DFT results

Within r²SCAN+D3(BJ), NaSr₂InI₂Br₄ (#1) (2 GPa) is found to have a lowest ω_opt(Γ) (< 0 if imaginary) of 35.63 cm-1, a mean electronic dielectric constant ε∞ of 3.882 and a n_avg (long-wavelength limit, mean over directions) of 1.970.
D022 VAl₃ was studied in vdW-DF-cx, where its lowest ω_opt(Γ) (< 0 if imaginary) equals 227.9 cm-1.